First-principles data

Ti(N(CH3)2)2(CH3)Cl adsorbed on Al-terminated γ-TiAl(110)
functional: rev-vdW-DF2
nearest surface Al distance from adsorbate Ti: 2.76 Å
shortest bond from adsorbate Ti to surface Ti: 2.78 Å
nearest surface Al distance from adsorbate C: 2.20 Å
nearest surface Al distance from adsorbate N: 1.97 Å
nearest surface Al distance from adsorbate Cl: 2.42 Å
d(Ti–C) in the adsorbate: 2.30 Å